The silicon-nitrogen pair (Si_Hf–N_O) in monoclinic hafnia (space group P2_1/c, #14) (charge +2, spin 1/2, on the O site with 3 Hf at a mean 2.08 Å, about C1 symmetry, nucleus: O with 1 N at 1.36 Å and 2 Hf at 2.07 to 2.18 Å, 1.36 Å from the atom with the most spin) was studied in PBEsol on HSE06 geometries, where its isotropic hyperfine interaction with the oxygen-17 nucleus equals -7.83 MHz, its oxygen-17 anisotropic hyperfine constant b, defined by A∥ = a + 2b equals -32.0 MHz, its e²qQ/h for ¹⁷O equals -10.2 MHz and its Voronoi spin population of the atom equals 0.188 electrons.
Sulfur at the nitrogen position (S_N) in cubic boron nitride (charge state +1, free-carrier scattering neglected, defect concentration 1 × 10²⁰ cm⁻³) was studied in r2SCAN + T-matrix and Boltzmann transport (remark: this method missed its lab check on dopants that give free carriers; the defect's scattering is probably a little low), where its lattice thermal conductivity at 300 K with a boundary scattering length of 20 nm equals 58.3 W/m-K, its lattice thermal conductivity at 300 K with a boundary scattering length of 100 nm equals 153 W/m-K and its lattice thermal conductivity at 300 K with a boundary scattering length of 1000 nm equals 318 W/m-K.
A lattice Al atom given an initial recoil energy in aluminum oxide (corundum, CN = 6 (O), 190 atoms, 0 K, PKA direction [1 -0.12 -0.88 -0.05], 38° off a PKA-to-ligand vector, impact parameter b = 0.8 Å to Al 2.7 Å ahead) was studied in r2SCAN molecular dynamics, where its peak displacement of the struck atom (11.9 eV recoil) equals 1.22 Å, its peak displacement of the struck atom (14.3 eV recoil) equals 1.35 Å, its peak displacement of the struck atom (17.2 eV recoil) equals 1.46 Å, its peak displacement of the struck atom (20.6 eV recoil) equals 1.55 Å, its peak displacement of the struck atom (24.8 eV recoil) equals 1.65 Å and its peak displacement of the struck atom (29.7 eV recoil) equals 1.76 Å.
cyclo[C(CCH2)CCHCHCH] adsorbed on Si-terminated NiSi2(111) was studied in rev-vdW-DF2, where its q_Bader(ads) equals -1.66 e, its work function shift on adsorption at 1 adsorbate per 1.15 nm² equals -0.57 eV and its highest unscaled harmonic adsorbate frequency ω_max equals 3130 cm⁻¹.
The reaction Ru(EtCp)(dmpd) → C14H19Ru* + H* (by C-H scission; Ru(EtCp)(dmpd) = (2,4-dimethylpentadienyl)(ethylcyclopentadienyl)ruthenium) at a full inhibitor layer of butylphosphonic acid (bound by BuPO3H2 → PC4H10O3* + ½ H2; 5.7 per nm²), less one molecule per cell, on bare (0001) face of ruthenium (cell footprint 1.57 nm²) was studied in r2SCAN+rVV10 (remark: not checked against measurements; a product has no bond to the surface, and might desorb; the reference layer relaxed to a lower form), where its reaction energy from the separated reactants to the adsorbed products equals 0.57 eV.
Within transition-state theory on RPBE with PBEsol's prefactor, a single Mo adatom at a close-packed step, with Ti in every second site of its edge, of Mo(110) (remark: the same calculation in r2SCAN+rVV10 missed its lab check on barriers; the adatom is metastable, as it's lower once it enters or rearranges the surface; the added element's arrangement is assumed) is found to have a hopping rate per path for step descent at 25 °C of 9.2e-24 s⁻¹, a hopping rate per path for step descent at 100 °C of 1.3e-16 s⁻¹, a hopping rate per path for step descent at 250 °C of 1.8e-08 s⁻¹ and a hopping rate per path for step descent at 400 °C of 0.00058 s⁻¹.
A Ga atom (bonded to 4 O; 2.28 Å from the defect) at interstitial H (charge -1; as a hydroxyl; nearest metals Ga at 2.3 Å, Ga at 2.8 Å, In at 2.9 Å, Zn at 2.9 Å and In at 3.3 Å) in a-InGaZnO (In:Ga:Zn = 2:2:1) was studied in HSE06 on r2SCAN geometries (remark: such values missed their lab check; a learned potential made the glass; metals trap two of the electrons, and in HSE06 such forms are almost never as stable as charge +1; includes a lasting rearrangement of the glass), where its ⁷¹Ga QCC (C_Q) equals -15.9 MHz.
Within harmonic transition-state theory on r2SCAN+rVV10//rev-vdW-DF2, surface decomposition of CH3CH2CH2C* to CH3CH2CHC* + H* on the Al termination of RuAl(100) (remark: the same calculation in rev-vdW-DF2 missed its lab check on barriers) is found to have a lg(k_fwd/s⁻¹) at 200 °C of 7.4, a lg(k_fwd/s⁻¹) at 300 °C of 8.3, a lg(k_fwd/s⁻¹) at 400 °C of 9.0 and a lg(k_rev/s⁻¹) at 300 °C, site-normalised, unit coverages of 8.4.
Within PBE0-D3(BJ)/SMD//B3LYP-D4, aqueous hydrolysis of Si(OH)F2-OH at the Si–O linkage (associative reaction in pure water with 3 more waters included explicitly) (remark: this method missed its lab check; the change with temperature is unreliable; a lower path may exist) is found to have a decadic logarithm of the Eyring–Polanyi rate per bond in s⁻¹ at 80 °C in neat water of 1.7 and a decadic logarithm of the Eyring–Polanyi rate per bond in s⁻¹ at 160 °C in neat water of 2.2.
Phosphorus at the calcium position (P_Ca) in alpha-calcium fluoride (Δμi = 0 for all elements, relative to the elemental phases) was studied in r2SCAN with HSE06 band edges (remark: not checked against measurements), where its defect formation enthalpy with the Fermi energy at midgap equals 9.07 eV and its energetically most favorable charge state, Fermi level halfway between VBM and CBM equals 1 e.
gaseous WF2Cl2⁺ (doublet, cation of: dichlorodifluorotungsten) was studied in ωB97X-D3(BJ), where its ZPVE equals 0.206 eV, its minimum harmonic frequency ω_min equals 88 cm⁻¹ and its highest harmonic frequency equals 786 cm⁻¹.
Within CCSD(T)//ωB97X-D3(BJ), the homogeneous gas reaction MoCl5 + SiF2 → Mo(SiClF2)Cl4 (bond insertion) (remark: the same calculation in ωB97M-V missed its lab check on transition metals' reaction enthalpies) is found to have a 298 K reaction enthalpy of -181.8 kJ/mol.
Within r2SCAN, silicon diffusing by the vacancy mechanism in diniobium nitride (space group P-31m, #162) (on the Nb sublattice, in a pair with one Nb vacancy) (remark: not checked against measurements; activation energies built on it missed their lab check) is found to have an Em (3D) of 3.27 eV and an E_saddle,max (solute hops) − E_min (solute–vacancy pair) of 3.05 eV.
Hydrogen in an interstitial position (H_i) in 3C-silicon carbide was studied in r2SCAN with HSE06 band edges, where its charge-state transition level (+1/-1) referenced to the VBM equals 1.80 eV and its charge-state transition level (+1/-1) under the CBM equals 0.43 eV.
Rhenium at the zinc position (Re_Zn) in indium gallium zinc oxide (space group R3m, #160) (under the most favourable growth conditions for the dopant, Δμ_Re = 0 eV and Δμ_Zn = -0.82 eV relative to the elemental phases) was studied in r2SCAN with HSE06 band edges (remark: not checked against measurements), where its ΔEf(q = +2) with the Fermi energy at the VBM equals -2.98 eV.
Within LAK, pyrite-type gold diantimonide (structure optimized with r2SCAN) is found to have a ρλ at constant λ of 16.6 ×10⁻¹⁶ Ω m².
Within r2SCAN+rVV10, an adatom of Al on free-standing monolayer GaSe (remark: such values missed their lab check) is found to have a charge-state transition level (+2/+1) referenced to the VBM of -0.73 eV, a charge-state transition level (+2/+1) under the CBM of 3.32 eV, a charge-state transition energy E(+2/+1) on the absolute vacuum scale of -6.81 eV, a charge-state transition level (+1/-1) referenced to the VBM of 1.93 eV, a charge-state transition level (+1/-1) under the CBM of 0.66 eV and a charge-state transition energy E(+1/-1) on the absolute vacuum scale of -4.15 eV.
The band of the C-H stretch of CH bonded to three Si (one mode per cell) at the reacting site after the step PH3(g) → PH2* + H* (at the two atoms of one dimer (bare Si and bare C)) on clean Si(001)-(2×1) surface (cell covering 2.4 square nanometres) was studied in rev-vdW-DF2 (remark: the product may have lower forms), where its avg. bond length (stretching bonds) equals 1.109 Å.
the polar Pca2₁ phase of HfO2 with 6.25 cat.% Ca and compensating vacancies on 3.12% of O sites (zero stress, one Hf30Ca2O62 SQS supercell, best unconstrained minimum-energy path found for switching 32 f.u.) was studied in r2SCAN (remark: not checked against measurements), where its barrier height for polarization switching equals 31.5 meV per formula unit.
Within LAK on r2SCAN geometries, a Ga atom (neighbours O at 1.83, 1.86, 1.89 and 1.98 Å; H at 2.11 Å; nearest metal Ga at 3.08 Å; 2.11 Å from the defect) at interstitial H (charge 0; as H on metal; nearest metals Ga at 2.1 Å, Ga at 2.5 Å, In at 2.5 Å, Ga at 2.6 Å and Ga at 3.1 Å) in a-InGaO (In:Ga = 1:2) (remark: a learned potential made the glass; the isotropic part lacks core polarization; this form is never the stable one in HSE06) is found to have an isotropic hyperfine parameter for ⁶⁹Ga of -129 MHz, a ⁶⁹Ga principal HFCC (smallest in magnitude) of -120 MHz, an intermediate-magnitude principal value of the ⁶⁹Ga hyperfine tensor of -132 MHz and a ⁶⁹Ga hyperfine tensor eigenvalue of greatest magnitude of -134 MHz.
The reaction Ru(PhEt)(Et-chd·H)* + H2 → Ru(Et-chd·H)(H2)* + PhEt (with the co-reactant's H-H bond parted) on amorphous TiO2 with 4.1 OH per nm², carrying the product of O-H* + Ru(PhEt)(Et-chd) → O-Ru(PhEt)(Et-chd·H)* (1.46 nm² cell, gas at 10 Pa) was studied in transition-state theory on optB88-vdW//r2SCAN+rVV10 (remark: not checked against measurements; a lower path may exist; from a constrained structure, not a true saddle; one patch of a glass that a learned potential made; the precursor's own reaction is doubtful; with estimated vibrations), where its log10 of the net rate per site in s⁻¹ at 150 °C, ignoring competing reactions equals -5.1, its log10 of the net rate per site in s⁻¹ at 250 °C, ignoring competing reactions equals -2.5, its log10 of the net rate per site in s⁻¹ at 350 °C, ignoring competing reactions equals -0.9 and its log10 of the net rate per site in s⁻¹ at 450 °C, ignoring competing reactions equals 0.1.
wurtzite Al0.67Sc0.33N with Mg on 6.25% of the cation sites and compensating vacancies on 2.08% of the N sites (stress-free, one quasi-random Al29Sc16Mg3N47 cell) was studied in LDA (remark: the same calculation in r2SCAN+rVV10 missed its lab check), where its thickness-extensional coupling factor squared, k_t² equals 31.5 %.
Within harmonic transition-state theory on r2SCAN+rVV10//rev-vdW-DF2, *CHCHC(O)CHCC → *CCHC(O)CHCC + *H over Rh(211) (remark: the same calculation in rev-vdW-DF2 missed its lab check on barriers; the slab's lower magnetic state isn't used) is found to have a lg(k_fwd/s⁻¹) at 200 °C of 8.6, a lg(k_fwd/s⁻¹) at 300 °C of 9.4, a lg(k_fwd/s⁻¹) at 400 °C of 9.9 and a lg(k_rev/s⁻¹) at 300 °C, site-normalised, unit coverages of 6.5.
The band of the symmetric N-H stretch of weakly hydrogen-bonded NH2 bonded to Al and Mo (one mode per cell) at the reacting site after the step N-H* + MoO2Cl2 → N-MoO2Cl* + HCl on AlN(10-10) with 1 ML NH2 atop surface Al and 1 ML H atop surface N (one per site) (cell covering 0.9 square nanometres) was studied in PBEsol (remark: not checked against measurements; the product may have lower forms), where its IR intensity per cell from the dynamic dipole normal to the surface equals 0.2 km/mol.